Calculated properties

When OH(ads) on bare β-phase Mo2N(001) (intact molecule, surface coverage 0.69 nm^-2) is calculated with r2SCAN+rVV10 (remark: this method missed its lab check; the surface is metastable, as it has a lower form), the ΔE_ads (negative means binding) is -3.97 eV.
We ran r2SCAN+rVV10 on pyridine adsorbed on bare cubic TaN(100), distorted (intact molecule, surface coverage 0.65 nm^-2) (remark: this method missed its lab check; the thin slab distorts; the surface is metastable, as it has a lower form) and found that its ΔE_ads (negative means binding) is -2.51 eV.
When trimethyl(pyrrolidino)silane adsorbed on W(110), with half a layer of O in threefold hollows (2×1) (coverage 0.88 per nm², intact) is calculated with vdW-DF2 (remark: not checked against measurements), the ΔE_ads (negative means binding) is -0.77 eV.
We ran RPBE-D3//r2SCAN+rVV10 on HfI4 adsorbed on amorphous SiO2 with 4.1 F per nm² (coverage 0.69 per nm², intact) (remark: not checked against measurements; one small patch, and a learned potential made the glass; the surface is metastable, as it has a lower form) and found that its ΔE_ads (negative means binding) is -0.55 eV.
We ran rev-vdW-DF2 on Mo(C6H6)2 on the (110) surface of molybdenum precovered with 9.1 NH species per nm² (simulation cell of 1.75 nm² in the surface plane) (remark: this method missed its lab check on clean surfaces; the layer rearranges into a higher form than its reference, and a lower one may exist) and found that its binding energy to the surface (negative if bound) is -1.16 eV and its adsorption energy relative to that on the clean surface (positive = destabilized) is 0.87 eV.
We ran RPBE//rev-vdW-DF2 on HCOOH/Ir(111) (remark: the same calculation in rev-vdW-DF2 missed its lab check) and found that its binding energy to the surface (negative if bound) is -0.06 eV and its ΔE_f (vs. H2O(g), CH4(g), H2(g)) is 2.08 eV.
We ran rev-vdW-DF2 on CH3 on the bare NiAl(110) surface (intact molecule, surface coverage 1.08 nm^-2) (remark: the same calculation in r2SCAN+rVV10 missed its lab check) and found that its ΔE_ads (negative means binding) is -1.69 eV.
When SiH2(NMe2)2 adsorbed on bare C54-TiSi2(001) (intact molecule, surface coverage 0.64 nm^-2) is calculated with rev-vdW-DF2 (remark: not checked against measurements; the thin slab distorts; the surface is metastable, as it has a lower form), the ΔE_ads (negative means binding) is -1.98 eV.
When benzene adsorbed on bare RuO2(110) (intact molecule, surface coverage 0.85 nm^-2) is calculated with rev-vdW-DF2 (remark: the same calculation in r2SCAN+rVV10 missed its lab check), the ΔE_ads (negative means binding) is -1.25 eV.
We ran HSE06-D3//r2SCAN+rVV10 on hydroxylated α-Al2O3(0001) (15.3 bridging OH per nm²) with adsorbed N2 (intact molecule, surface coverage 0.73 nm^-2) (remark: not checked against measurements) and found that its ΔE_ads (negative means binding) is -0.16 eV.
We ran optB88-vdW//rev-vdW-DF2 on C2H6 adsorbed on Si-terminated tetragonal WSi2(112) (remark: the same calculation in rev-vdW-DF2 missed its lab check) and found that its binding energy to the surface (negative if bound) is -0.29 eV and its formation energy ΔE_f with respect to gaseous CH4 and H2 is 0.42 eV.
We ran RPBE//rev-vdW-DF2 on HF adsorbed on Rh(111) precovered with 11.9 O per nm² (1.01 nm² cell) (remark: the same calculation in rev-vdW-DF2 missed its lab check on clean surfaces) and found that its binding energy to the surface (negative if bound) is -0.01 eV and its adsorption energy relative to that on the clean surface (positive = destabilized) is 0.04 eV.
When AsH3 adsorbed on amorphous Si3N4 with 4.3 NH2 and 4.3 NH per nm² (intact molecule, surface coverage 0.86 nm^-2) is calculated with rev-vdW-DF2//r2SCAN+rVV10 (remark: not checked against measurements; one small patch, and a learned potential made the glass; the surface is metastable, as it has a lower form), the ΔE_ads (negative means binding) is -0.33 eV.
We ran r2SCAN+rVV10 on SiMe3(OMe) adsorbed on TiN(111), with a full layer of NH in the places of the next N (intact molecule, surface coverage 1.08 nm^-2) (remark: not checked against measurements; an idealized termination) and found that its ΔE_ads (negative means binding) is -0.54 eV.
We ran rev-vdW-DF2//r2SCAN+rVV10 on SiH3(NiPr2) adsorbed on the clean, buckled-dimer Si(100)-p(2×2) surface (intact molecule, surface coverage 0.85 nm^-2) (remark: the same calculation in r2SCAN+rVV10 missed its lab check; at best metastable, as a reacted form is lower in r2SCAN+rVV10) and found that its ΔE_ads (negative means binding) is -1.06 eV.
When SiH3Cl on a (2×2)-O overlayer at hcp hollows on Ru(0001), θ_O = 1/4 ML (intact molecule, surface coverage 0.99 nm^-2) is calculated with vdW-DF2 (remark: not checked against measurements; at best metastable, as a reacted form is lower in r2SCAN+rVV10), the ΔE_ads (negative means binding) is -0.49 eV.
When Al(CH3CH(CH2)CH3)2F(ads) on Al3Ti(110) (Al termination) is calculated with r2SCAN+rVV10//rev-vdW-DF2 (remark: the same calculation in rev-vdW-DF2 missed its lab check; some starts fell apart, so it may be short-lived), the binding energy to the surface (negative if bound) is -1.78 eV and the energy of formation from Al(s), CH4(g), HF(g) and H2(g) is 2.64 eV.
When HN(CH3)2 adsorbed on Cu(111) is calculated with RPBE//rev-vdW-DF2 (remark: the same calculation in rev-vdW-DF2 missed its lab check), the binding energy to the surface (negative if bound) is -0.06 eV and the ΔE_f (vs. CH4(g), NH3(g), H2(g)) is 2.13 eV.
We ran RPBE-D3//r2SCAN+rVV10 on SiCl2 on H-terminated Si0.5Ge0.5(100)-(2×1), with one H per dimer atom (intact molecule, surface coverage 0.82 nm^-2) (remark: not checked against measurements; one random arrangement of the alloy; at best metastable, as a reacted form is lower in r2SCAN+rVV10) and found that its ΔE_ads (negative means binding) is -0.63 eV.
We ran HSE06-D3//r2SCAN+rVV10 on aniline adsorbed on fluorinated bixbyite Y2O3(111), with 3.1 bridging F per nm² (intact molecule, surface coverage 0.52 nm^-2) (remark: not checked against measurements) and found that its ΔE_ads (negative means binding) is -1.98 eV.
We ran HSE06-D3//r2SCAN+rVV10 on TiCl4 on F/H-terminated GaN(10-10) (one F atop every surface Ga, one H atop every surface N) (intact molecule, surface coverage 1.01 nm^-2) (remark: not checked against measurements; at best metastable, as a reacted form is lower in r2SCAN+rVV10) and found that its ΔE_ads (negative means binding) is -1.18 eV.
We ran RPA@PBEsol//r2SCAN+rVV10 on SiH4 on 1 ML H-capped 4H-SiC(000-1) (one H atop each top C) (intact molecule, surface coverage 1.02 nm^-2) (remark: not checked against measurements) and found that its ΔE_ads (negative means binding) is -0.12 eV.
When N2O adsorbed on fluorinated rutile TiO2(110), with 5.2 terminal F and 5.2 bridging F per nm² (coverage 0.87 per nm², intact) is calculated with r2SCAN+rVV10 (remark: not checked against measurements; depends on the slab's thickness; the surface is metastable, as it has a lower form), the ΔE_ads (negative means binding) is -0.23 eV.
We ran RPBE-D3//r2SCAN+rVV10 on MgCp2 adsorbed on hydroxylated monoclinic HfO2(-111), with 2.3 terminal OH and 2.3 bridging OH per nm² (intact molecule, surface coverage 0.76 nm^-2) (remark: not checked against measurements; partly dissociated, with a bond stretched by over 18%) and found that its ΔE_ads (negative means binding) is -1.41 eV.